First-principles data

crystal & symmetry & functional & result & lab value \\
\hline
Na2ZnCl4 & Fd-3m & r2SCAN & total magnetic moment per atom 0.00 μ_B/atom & - \\
LaNi2Al2 & P-3m1 & r2SCAN & formation energy -0.28 eV atom⁻¹ & - \\
Ba$_3$BiFe$_2$O$_9$ & Pnnm & r2SCAN+U & formation energy -2.16 eV atom⁻¹ & - \\
rhombohedral Sb$_2$Te$_3$ & - & r2SCAN+D3 & formation energy -0.13 eV atom⁻¹ & formation enthalpy = -56.5 kJ/mol (rhombohedral, 298 K) \\
La$_5$Ge$_3$As & P6$_3$/mcm & r2SCAN & total magnetic moment per atom 0.00 μ_B/atom & - \\
Cr$_2$MnSb$_3$ & P6$_3$/mcm & r2SCAN & mean atomic volume 21.4 Å^3/atom & - \\
Tb$_3$Mg$_{11}$Ru$_2$ & P$\bar{3}$m1 & r2SCAN & mean atomic volume 23.2 Å^3/atom & - \\
Ca$_2$CuAlSi$_2$ & Pmmn & PBE & theoretical bandgap 0.00 eV & - \\